[PBEsol] α-trigermanium tetranitride: mean electron mass = 0.24 m_e
[PBE] 4H-carborundum, biaxially strained by -1.6% in the (11-20) plane (remark: doubtful: the result may have an error that comes from the set-up or the analysis): mean electron mass = 0.35 m_e; vs experiment: unstrained SiC (4H, P63mc): electron mass = 0.36 m_e (300 K)
[PBE+D3] GaAl3N4 (Cm), -0.5% biaxial strain in the (001) plane: mean electron mass = 0.32 m_e
[r2SCAN] In₃PAs₂ (#25): mean electron mass = 0.03 m_e
[PBEsol] In₂GaAl₃P₆ (#115), biaxially strained by -2% in the (110) plane (remark: doubtful): mean electron mass = 0.34 m_e
[LDA] AgGaSeS (#24), -3% biaxial strain parallel to (001), zero out-of-plane strain: mean electron mass = 0.09 m_e
[MS2] LiInTe2 (P-4m2): mean electron mass = 0.16 m_e
[PBEsol] HfZr₂SiO₈ (#12) (remark: doubtful): mean electron mass = 0.71 m_e
[rev-vdW-DF2] Sc₂O₂Se (#139), at 15 GPa: mean electron mass = 3.97 m_e
[PBEsol] melilite-type Ba₂CdGe₂O₇: mean electron mass = 0.37 m_e
[rev-vdW-DF2] Cu8O2SeS (F-43m), -2% biaxial strain in the (001) plane: mean electron mass = 0.19 m_e
[PBE] PbMg3Se2Te2 (Pm), on the lattice of PbCd3Se2Te2: mean electron mass = 0.68 m_e
[PBE] hafnium titanate (HfTiO₄) (#18) (remark: doubtful): mean electron mass = 3.92 m_e
[PBE] Sc3GaN4 (C2/m): mean electron mass = 0.32 m_e
[PBE] SnBiSbTe₄, freestanding sheet, under an in-plane biaxial strain of +1.5%: mean electron mass = 0.10 m_e
[LDA (VWN)] LuNbO4 (P21): mean electron mass = 2.05 m_e
[LDA] ScLaSi₂O₇ (#5): mean electron mass = 2.00 m_e
[PBEsol] MgZnO₂ (#160), biaxially strained by -0.75% in the (10-10) plane: mean electron mass = 0.24 m_e
[LAK] Na₂HgSiO₄ (#20): mean electron mass = 0.47 m_e
[PBE] iron(III) titanate (Fe₂TiO₅) (#36): mean electron mass = 2.07 m_e
[r2SCAN] TaNbO₅ (#1) (remark: doubtful): mean electron mass = 2.34 m_e
[PBEsol] SnSSe, sheet: mean electron mass = 0.33 m_e
[LDA] Na₂Li₂SSe (#160): mean electron mass = 0.30 m_e
[PBEsol+D3(BJ)] In₃GaSe₄ (#156) (remark: doubtful: the gap is so narrow that the bands may be inverted): mean electron mass = 0.06 m_e